DFT results

HSE06 predicts that the carbon-magnesium pair (C_N–Mg_B) in c-BN (charge +1, spin 1/2, about C1 symmetry, nucleus: B with 4 N at 1.53 to 1.56 Å, 1.53 Å from the atom with the most spin, mean of 2 alike) (remark: probably depends on the cell's size) has a ¹¹B quadrupolar coupling constant C_Q of -0.30 MHz, an asymmetry parameter η of 0.86, a local spin population from Voronoi analysis of -0.003 electrons, a l = 0 projected spin population in the atom's PAW sphere of -0.003 electrons and a l = 1 component of the spin population in the atom's PAW sphere of -0.005 electrons.